First-principles data

rock-salt CaSe
functional: PBEsol
V/N: 25.3 A^3/atom

intermetallic HfCd3 in I4/mmm
functional: r2SCAN
V/N: 21.0 A^3/atom